Within PBEsol, a (0001)-cut slab of Mn3Ir (~8 Å thick, outermost Mn replaced by Al) is found to have a mean nearest-neighbour (NN) spacing of 2.458 Å, a z_max − z_min of the atomic positions of 6.437 Å and a nearest-neighbor distance between a substituted site and the rest of the film of 2.564 Å. The (001) surface of Ti2NbN3 in I4/mmm (12.8 Å film) was studied in PBEsol, where its mean nearest-neighbour (NN) spacing equals 2.070 Å, its film thickness measured between the outermost atomic centers equals 10.81 Å and its shortest interatomic distance equals 1.992 Å. Within PBEsol, HfCoNiSi2(100) surface in I-4m2 (d_slab = 3.7 Å) is found to have a mean nearest-neighbour (NN) spacing of 2.242 Å, a film thickness measured between the outermost atomic centers of 2.995 Å and a shortest interatomic distance of 2.191 Å. Within PBEsol, the (010) surface of AgGaSeTe in Cm (7.9 Å film) is found to have a mean nearest-neighbour (NN) spacing of 2.537 Å, a film thickness measured between the outermost atomic centers of 7.940 Å and a shortest interatomic distance of 2.421 Å. The (001) face of altaite (lead monotelluride) (d_slab = 16.1 Å) was studied in PBEsol, where its mean nearest-neighbour (NN) spacing equals 3.106 Å, its film thickness measured between the outermost atomic centers equals 12.85 Å and its shortest interatomic distance equals 3.043 Å. Mg5Cd(010) surface in C2/m (d_slab = 4.8 Å) was studied in PBE, where its mean nearest-neighbour (NN) spacing equals 3.049 Å, its film thickness measured between the outermost atomic centers equals 3.060 Å and its shortest interatomic distance equals 3.035 Å. Within r2SCAN, the (001) surface of Ta2TiC3 in Immm (4.7 Å film) is found to have a mean nearest-neighbour (NN) spacing of 2.164 Å, a film thickness measured between the outermost atomic centers of 3.156 Å and a shortest interatomic distance of 2.110 Å. Within r2SCAN, the (001) surface of In2PAs in P213 (3.7 Å film) is found to have a mean nearest-neighbour (NN) spacing of 2.520 Å, a film thickness measured between the outermost atomic centers of 2.542 Å and a shortest interatomic distance of 2.492 Å. Within PBE, MnFeNi2(100) surface in I-4m2 (d_slab = 7.1 Å) is found to have a mean nearest-neighbour (NN) spacing of 2.455 Å, a film thickness measured between the outermost atomic centers of 5.565 Å and a shortest interatomic distance of 2.413 Å. Within PBEsol, MoPt2(001) surface in Immm (d_slab = 4.1 Å) is found to have a mean nearest-neighbour (NN) spacing of 2.712 Å, a film thickness measured between the outermost atomic centers of 2.696 Å and a shortest interatomic distance of 2.696 Å. Within r2SCAN, wurtzite aluminium nitride(10-10) surface in P63mc (d_slab = 10.8 Å) is found to have a mean nearest-neighbour (NN) spacing of 1.834 Å, a film thickness measured between the outermost atomic centers of 8.860 Å and a shortest interatomic distance of 1.760 Å. A sheet of Zr3TaTe8 in P2/m (1 layer) was studied in PBE+D3(BJ), where its mean nearest-neighbour (NN) spacing equals 2.850 Å, its z_max − z_min of the atomic positions equals 3.714 Å, its length of lattice vector a equals 3.825 Å and its unit cell dimension b equals 13.24 Å. CaPd2As2(100) surface in I4/mmm (d_slab = 6.4 Å) was studied in PBEsol, where its mean nearest-neighbour (NN) spacing equals 2.571 Å, its film thickness measured between the outermost atomic centers equals 4.705 Å and its shortest interatomic distance equals 2.429 Å. InAlNSb(11-20) surface in P3m1 (d_slab = 9.7 Å) was studied in PBEsol, where its mean nearest-neighbour (NN) spacing equals 2.113 Å, its film thickness measured between the outermost atomic centers equals 9.138 Å and its shortest interatomic distance equals 1.792 Å. Within PBEsol, TlSe-type InTlTe2(101) surface (d_slab = 5.4 Å) (remark: doubtful: the cells may differ in a second way, such as a distortion that only some of them made, so their differences needn't come from the stated change) is found to have a mean nearest-neighbour (NN) spacing of 2.919 Å, a film thickness measured between the outermost atomic centers of 4.139 Å and a shortest interatomic distance of 2.778 Å. VSi(010) surface in Amm2 (d_slab = 6.0 Å) was studied in PBE, where its mean nearest-neighbour (NN) spacing equals 2.460 Å, its film thickness measured between the outermost atomic centers equals 4.366 Å and its shortest interatomic distance equals 2.445 Å. Within PBE, NbNiSi(101) surface in P42/mmc (d_slab = 6.6 Å) is found to have a mean nearest-neighbour (NN) spacing of 2.373 Å, a film thickness measured between the outermost atomic centers of 4.921 Å and a shortest interatomic distance of 2.297 Å. Within PBE, PtNiSi(11-20) surface in P3m1 (d_slab = 7.8 Å) is found to have a mean nearest-neighbour (NN) spacing of 2.314 Å, a film thickness measured between the outermost atomic centers of 5.947 Å and a shortest interatomic distance of 2.243 Å. tetragonal strontium titanium trioxide(100) surface (d_slab = 11.0 Å) was studied in PBEsol, where its mean nearest-neighbour (NN) spacing equals 1.991 Å, its film thickness measured between the outermost atomic centers equals 10.29 Å and its shortest interatomic distance equals 1.760 Å. Within PBEsol, MgAl2(10-11) surface in P-3m1 (d_slab = 10.1 Å) is found to have a mean nearest-neighbour (NN) spacing of 2.833 Å, a film thickness measured between the outermost atomic centers of 10.30 Å and a shortest interatomic distance of 2.739 Å. MgTaNbO6(100) surface in P-421m (d_slab = 7.1 Å) was studied in PBEsol, where its mean nearest-neighbour (NN) spacing equals 1.906 Å, its film thickness measured between the outermost atomic centers equals 6.799 Å and its shortest interatomic distance equals 1.794 Å. The (010) surface of AlTaN2O in Cc (6.1 Å film) was studied in PBE, where its mean nearest-neighbour (NN) spacing equals 1.796 Å, its film thickness measured between the outermost atomic centers equals 4.633 Å and its shortest interatomic distance equals 1.735 Å. Within PBEsol, wurtzite aluminum monophosphide(11-20) surface (d_slab = 5.8 Å) is found to have a mean nearest-neighbour (NN) spacing of 2.330 Å, a film thickness measured between the outermost atomic centers of 4.212 Å and a shortest interatomic distance of 2.304 Å. Within PBEsol, the (110) face of MoN (molybdenum mononitride) in I4/mmm (d_slab = 6.0 Å) is found to have a mean nearest-neighbour (NN) spacing of 2.006 Å, a film thickness measured between the outermost atomic centers of 4.158 Å and a shortest interatomic distance of 1.974 Å. Within PBE, layered lithium cobalt dioxide(11-20) surface (d_slab = 4.3 Å) is found to have a mean nearest-neighbour (NN) spacing of 1.886 Å, a film thickness measured between the outermost atomic centers of 2.769 Å and a shortest interatomic distance of 1.809 Å. The (11-20) surface of MnFe2Co in P3m1 (3.7 Å film) was studied in PBEsol (remark: doubtful), where its mean nearest-neighbour (NN) spacing equals 2.245 Å, its film thickness measured between the outermost atomic centers equals 2.288 Å and its shortest interatomic distance equals 2.112 Å. Within PBEsol, the (100) surface of LaSbTe in P4/nmm (10.9 Å film) is found to have a mean nearest-neighbour (NN) spacing of 3.103 Å, a film thickness measured between the outermost atomic centers of 8.961 Å and a shortest interatomic distance of 2.995 Å. The (001) face of LiGaO2 (lithium metagallate) in I41/amd (d_slab = 10.7 Å) was studied in PBEsol, where its mean nearest-neighbour (NN) spacing equals 1.973 Å, its film thickness measured between the outermost atomic centers equals 8.937 Å and its shortest interatomic distance equals 1.916 Å. The (11-20) surface of Mg3STe2 in P-3m1 (6.0 Å film) was studied in PBEsol, where its mean nearest-neighbour (NN) spacing equals 2.712 Å, its film thickness measured between the outermost atomic centers equals 4.325 Å and its shortest interatomic distance equals 2.521 Å. Within r2SCAN, the (110) face of tiemannite (mercury(II) selenide) (d_slab = 10.9 Å) is found to have a mean nearest-neighbour (NN) spacing of 2.632 Å, a film thickness measured between the outermost atomic centers of 9.140 Å and a shortest interatomic distance of 2.612 Å. Within PBE, ordered Mg0.5Cd0.25Zn0.25O(11-20) surface in R3m (d_slab = 4.7 Å) is found to have a mean nearest-neighbour (NN) spacing of 1.958 Å, a film thickness measured between the outermost atomic centers of 3.759 Å and a shortest interatomic distance of 1.808 Å. Within PBE, delafossite copper indium oxide(10-10) surface in R-3m (d_slab = 6.8 Å) is found to have a mean nearest-neighbour (NN) spacing of 1.890 Å, a film thickness measured between the outermost atomic centers of 5.938 Å and a shortest interatomic distance of 1.726 Å.